Computed values

[r2SCANh] Ag2ScGaSSe3 in P1: theoretical E_gap = 2.53 eV
[AM05] Ba2Au4ZnGaIn2 in C222: volume per atom = 24.4 Å^3/atom